Simulation summary

Q: What does HISS give for interstitial Ru in 4H-SiC (P63mc) (net spin 0 μB at charge 0 and 1 μB at charge -1) (remark: one charge is never the lowest (negative U); such values missed their lab check)?
A: The PL band width W(0 K) for hole capture by the -1 state is 0.28 eV.